Simulation summary

the gas-phase dissociative ionization e⁻ + Ni(MeCp)2 → Ni(MeCp)⁺ + MeCp + 2 e⁻ was studied in r2SCAN-D4//ωB97X-D3(BJ) (remark: not checked against measurements; a ground state's spin is unsure), where its thermochemical threshold at 0 K equals 10.16 eV. the gas-phase dissociative ionization e⁻ + Ga(iPr)2 → Ga(iPr)⁺ + iPr + 2 e⁻ was studied in CCSD(T)//ωB97X-D3(BJ) (remark: not checked against measurements), where its thermochemical threshold at 0 K equals 8.27 eV. the polar dissociation of an isolated WClBr molecule to WCl⁺ and Br⁻ by electron impact was studied in PBE0-D3(BJ)//ωB97X-D3(BJ) (remark: not checked against measurements; a ground state's spin is unsure), where its thermochemical threshold at 0 K equals 8.60 eV. Within PBE0-D3(BJ)//ωB97X-D3(BJ), the gas-phase ion-pair formation e⁻ + SnMe(NH2)2 → SnMe(NH2)⁺ + NH2⁻ + e⁻ (remark: not checked against measurements) is found to have a thermochemical threshold at 0 K of 8.99 eV. Within B2GP-PLYP-D3(BJ)//ωB97X-D3(BJ), the gas-phase dissociative ionization e⁻ + SnMe2(OMe) → SnMe(OMe)⁺ + CH3 + 2 e⁻ (remark: not checked against measurements) is found to have a thermochemical threshold at 0 K of 9.17 eV. the gas-phase dissociative ionization e⁻ + MoF5(NHMe) → MoF5 + NHMe⁺ (rearranged) + 2 e⁻ was studied in PBE0-D3(BJ)//ωB97X-D3(BJ) (remark: not checked against measurements), where its thermochemical threshold at 0 K equals 8.20 eV. the gas-phase DEA reaction NiFCl + e⁻ → NiCl⁻ + F was studied in CCSD(T)//ωB97X-D3(BJ) (remark: not checked against measurements; a ground state's spin is unsure), where its thermochemical threshold at 0 K equals 3.48 eV. Within PBE0-D3(BJ)//ωB97X-D3(BJ), dissociative electron ionisation of an isolated ZnCl(O2CH) molecule into Zn(O2CH)⁺, atomic chlorine and 2 outgoing electrons (remark: not checked against measurements) is found to have a thermochemical threshold at 0 K of 12.65 eV.